crystal  space group  functional  Λ at κ_cum/κL = 0.5 (HSE06 phonon BTE, 300 K) [nm]  fractional four-phonon scattering rate Γ4/Γ_tot of heat-carrying phonons at 300 K from the HSE06 Boltzmann transport equation (BTE) [%]
Li3Ni5O10  P1  hybrid DFT (HSE06)  31.1  9.2